the reaction NbHCp2* → NbCp2* + H* on Si-terminated NbSi2(10-12) / harmonic transition-state theory on r²SCAN+rVV10//rev-vdW-DF2 (remark: the same calculation in rev-vdW-DF2 missed its lab check on barriers; an adsorbate's ring lies on the surface, and has nearly left its metal; the surface itself rearranges; the barrier may be far too high, as the path may not begin at the reactant's lowest pose) / log10 of the reverse rate constant in s⁻¹ at 300 °C, per site at unit coverages: 3.3
the reaction SiH3CH3* → SiH2CH3* + H* on Si-terminated TaSi2(10-12) precovered with 7.9 CH3 per nm², 1.53 nm² cell / harmonic transition-state theory on rev-vdW-DF2 (remark: this method missed its lab check on clean surfaces' barriers; the surface itself rearranges; the layer rearranges into a higher form than its reference, and a lower one may exist; an adsorbed state may be short-lived; the layer has a lower arrangement that the search missed; counts from the reactant's rearranged layer; the top may be too high, as its layer is in a higher form than the reactant's; only an estimate, as no saddle converged) / log10 of the reverse rate constant in s⁻¹ at 300 °C, per site at unit coverages: 6.5
SiH₃Cl* → SiH₂Cl* + H* on Co/Si-terminated CoSi(100) with 3.4 preadsorbed CH₂CHCH₂ per nm², 1.17 nm² surface supercell / harmonic transition-state theory on rev-vdW-DF2 (remark: this method missed its lab check on clean surfaces' barriers; the layer rearranges into a higher form than its reference, and a lower one may exist) / log10 of the reverse rate constant in s⁻¹ at 300 °C, per site at unit coverages: 7.2 / log10 of the probability of reaction per impinging gas molecule at 300 °C, provided the layer does not block it: 0.0
dissociation of adsorbed SiH₃SiHSiH₃ to adsorbed SiH₃SiH and SiH₃ on Si-terminated HfSi(210) (lattice constants b < c < a) / harmonic transition-state theory on r²SCAN+rVV10//rev-vdW-DF2 (remark: the same calculation in rev-vdW-DF2 missed its lab check on barriers; an adsorbate has partly split) / log10 of the reverse rate constant in s⁻¹ at 300 °C, per site at unit coverages: 6.8
reaction Ru(PhEt)(chd)* + O* → Ru(cyclo[CH2CHCHCHCHCH])(PhEt)* + OH* on Ru(10-11), PhEt: ethylbenzene, chd: 1,3-cyclohexadiene / harmonic transition-state theory on optB88-vdW//rev-vdW-DF2 (remark: the same calculation in rev-vdW-DF2 missed its lab check on barriers; an adsorbate's ring lies on the surface, and has nearly left its metal; a lower path, on which other bonds change too, may exist) / log10 of the reverse rate constant in s⁻¹ at 300 °C, per site at unit coverages: -28.1
the reaction CHCHCHCHC* → CCHCHCHC* + H* on Al/Ru-terminated RuAl(110) / harmonic transition-state theory on optB88-vdW//rev-vdW-DF2 (remark: the same calculation in rev-vdW-DF2 missed its lab check on barriers) / log10 of the reverse rate constant in s⁻¹ at 300 °C, per site at unit coverages: 7.3
N₂O* dissociation to N₂* + O* on O/Rh(111) with an initial coverage of 9.9 O atoms/nm², 1.01 nm² surface supercell / harmonic transition-state theory on r²SCAN+rVV10//rev-vdW-DF2 (remark: the same calculation in rev-vdW-DF2 missed its lab check on clean surfaces' barriers; the layer rearranges into a higher form than its reference, and a lower one may exist; the barrier may be far too high, as the path may not begin at the reactant's lowest pose; the search may have missed a lower arrangement of the layer; the slab's lower magnetic state isn't used) / log10 of the reverse rate constant in s⁻¹ at 300 °C, per site at unit coverages: -12.0
the reaction SiIN(CH3)2* → N(CH3)2* + SiI* on Mo/Si-terminated tetragonal MoSi2(110) / harmonic transition-state theory on RPBE//rev-vdW-DF2 / log10 of the reverse rate constant in s⁻¹ at 300 °C, per site at unit coverages: 5.1